Within HSE06+BSE, a 2D form of 4H-AgI (2 layers thick) is found to have an E_b (lowest direct exciton) of 0.573 eV and a lowest dipole-allowed exciton energy of 2.323 eV.
Within HSE06+BSE, monoclinic ordered CsI₁.₅Br₀.₅ (Cm, No. 8) is found to have an E_b (lowest direct exciton) of 1.657 eV and a lowest dipole-allowed exciton energy of 2.009 eV.
Within HSE06+BSE, orthorhombic Ca₂BiAsO₆ (Cmc2₁, No. 36) is found to have an E_b (lowest direct exciton) of 0.843 eV and an index of refraction at 589 nm (excitons included) of 2.094.
A 2D form of trigonal Nb₃TeCl₇ (P3̄m1, No. 164) (1-layer slab) was studied in HSE06+BSE, where its E_b (lowest direct exciton) equals 1.245 eV and its lowest dipole-allowed exciton energy equals 0.864 eV.